Calculated properties

At the PBEsol level, a Cr-for-Zn substitution (Cr_{Zn}) in stannite Cu₂ZnGeTe₄ (substitution level 1/4) (remark: doubtful: the moment doesn't fit the electron count, so bands are partly filled on this k-mesh) shows a net spin moment of the cell of 3.854 μB and a largest spin moment on one atom of 3.221 μB. According to PBEsol, an As-for-Ni substitution (As_{Ni}) in L12 MnNi₃ (space group No. 221) (substitution level 1/24) (remark: doubtful) has a net spin moment of the cell of 36.67 μB. At the rVV10 level, a Si-for-N substitution (Si_{N}) in VNCl₄ (space group No. 2) (substitution level 1/6) shows a net spin moment of the cell of 3 μB. At the r2SCAN level, a Si-for-Sb substitution (Si_{Sb}) (site 4 of 5) in InSb₅Te₉ (space group No. 156) (6.67% Si doping) (remark: doubtful: the moment doesn't fit the electron count, so bands are partly filled on this k-mesh) shows a net spin moment of the cell of 0.723 μB and a largest spin moment on one atom of 0.102 μB. At the PBEsol level, In substituting for Si in HfSiO4 (space group I41/amd) (1 in 8) (remark: doubtful: the moment doesn't fit the electron count, so bands are partly filled on this k-mesh) shows a net spin moment of the cell of 0.858 μB and a largest spin moment on one atom of 0.081 μB. According to B3PW91, a neutral vacancy on the Ti sublattice (V_{Ti}) in zirconium titanium sulfide (Zr₂TiS₆) (space group No. 164) (calculated in a cell of 36 atoms) (remark: doubtful) has a net spin moment of the cell of 0.500 μB and a largest spin moment on one atom of 0.074 μB. At the PBEsol level, Au substituting for Ge in pyrite-type GeN2 (space group Pa-3) (1 in 8) (remark: doubtful) shows a net spin moment of the cell of 0.335 μB and a largest spin moment on one atom of 0.115 μB. At the LDA level, a neutral vacancy on the As sublattice (V_{As}) in UAsS (space group No. 129) (calculated in a cell of 24 atoms) (remark: doubtful) shows a net spin moment of the cell of 16.54 μB. According to r2SCAN+rVV10, a Mn-for-Ni substitution (Mn_{Ni}) in barium nickel oxide (Ba₃NiO₄) (space group No. 167) (substitution level 1/4) has a net spin moment of the cell of 11 μB and a largest spin moment on one atom of 3.781 μB. According to r2SCAN+D3(BJ)-ATM, a Zr-for-Al substitution (Zr_{Al}) in paraelectric barium aluminate (substitution level 1/12) has a net spin moment of the cell of 1 μB and a largest spin moment on one atom of 0.064 μB. According to PBEsol, a neutral O vacancy (site 3 of 3) in KH3Cu2P2O8F2 (space group C2/m) (36-atom cell) (remark: doubtful: the moment doesn't fit the electron count, so bands are partly filled on this k-mesh) has a net spin moment of the cell of 3.428 μB and a largest spin moment on one atom of 0.630 μB. According to vdW-DF, a Te-for-Sb substitution (Te_{Sb}) in Ca₄Sb₂S (space group No. 122) (substitution level 1/8) (remark: doubtful) has a net spin moment of the cell of 0.000 μB and a largest spin moment on one atom of 0.000 μB.